Pt on Zr's site in monoclinic ZrO2 (space group P21/c) (charge +2, spin 1, about C1 symmetry, nucleus: O with 3 Zr at 2.05 to 2.20 Å, 2.76 Å from the atom with the most spin) was studied in r²SCAN on HSE06 geometries (remark: a lower, rearranged state exists), where its net spin within the atom's Voronoi cell equals 0.055 electrons. The mean spectrum of 8 random O atoms in In-Zn-O in the amorphous phase (In:Zn at. ratio 1:5) (defect-free, quenched sample 6, 1 eV broadening, energy scale calibrated to ZnO's measured peak) was studied in r²SCAN with half a core hole (remark: such values missed their lab check; a learned potential made the glass), where its O K-edge absorption onset at a cross section of 0.25 Mb equals 531.32 eV, its intensity-weighted mean energy of the O K-edge absorption (528–548 eV) equals 538.72 eV, its E_peak (O K-edge XAS, peak 1 of 2) equals 534.6 eV and its energy position of oxygen K-edge XANES peak 2 of 2 equals 537.8 eV.